Simulation summary

Compound & Space group & System & Method & Work function [eV] \\
\hline
monoclinic Au3Ag2In2(100) surface & C2/m, monoclinic & 17.7 Å film & DFT (PBEsol) & 4.40 \\
marcasite-type RuN2(001) surface & - & 5.3 Å film & r2SCAN+SOC & 3.70 \\
rhombohedral ZrTiPt2Si2(11-20) surface & R3m, rhombohedral & 4.2 Å film & r2SCAN meta-GGA & 3.73 \\
FeCo3Pd2 & P-3m1 & (10-10) surface, 9.1 Å film & DFT (PBEsol) & 4.82 \\